- MgCd3Zn2S6 (P3m1): DFT-r2SCAN hole mass (harmonic mean over directions) 0.563 m_e
- BaSr₃Ca₄Sn₄ (Pm, #6): DFT-r2SCAN hole mass (harmonic mean over directions) 0.398 m_e, highest zone-centre vibration of the computed cell 184.6 cm⁻¹, energy of mixing from BaCaSn and SrCaSn in the Pnma structure 3.017 meV/atom
- K₃Lu₃Se₂S₄ (C2/m, #12): DFT-PBEsol hole mass (harmonic mean over directions) 0.445 m_e, shear modulus (Hill average) 26.96 GPa, Young's modulus (Hill average) 67.29 GPa, highest zone-centre vibration of the computed cell 262.3 cm⁻¹, energy of mixing from KLuSe2 and KLuS2 in the P-3m1 structure 4.407 meV/atom, Poisson's ratio (Hill average) 0.248
- K₂YO₆Cl (Fm-3m, #225): DFT-PBEsol (remark: doubtful) hole mass (harmonic mean over directions) 1.853 m_e
- Cs₂PbF₆ (P-3m1, #164): DFT-PBEsol (remark: doubtful) hole mass (harmonic mean over directions) 8.214 m_e
- K₂CdO₂ (I4/mmm, #139): DFT-PBEsol (remark: doubtful) hole mass (harmonic mean over directions) 2.296 m_e
- Sr₂SeF₂ (I4/mmm, #139): DFT-HSE06 (remark: doubtful) hole mass (harmonic mean over directions) 0.819 m_e
- LuInGa₂N₄ (I-4, #82): mBEEF hole mass (harmonic mean over directions) 1.678 m_e
- BaCdOSe (P6₃mc, #186): DFT-r2SCAN (remark: doubtful: two programs disagree under PBEsol) hole mass (harmonic mean over directions) 0.474 m_e
- Sr₂CAs₂BrI (Cm, #8): DFT-PBEsol hole mass (harmonic mean over directions) 0.455 m_e
- B₁₂AsP (R3m, #160): DFT-PBEsol (remark: doubtful) hole mass (harmonic mean over directions) 0.731 m_e
- K₂YBiTe₄ (P2/m, #10): mBJ (remark: doubtful) hole mass (harmonic mean over directions) 0.728 m_e